{"compound": "CdCN₂", "space_group": "R3̄m, rhombohedral", "system": "tin substitutional on cadmium, 1 out of 8", "method": "TM", "remark": "doubtful: it includes the strain energy of another functional's geometry", "substitution energy [eV]": 0.67}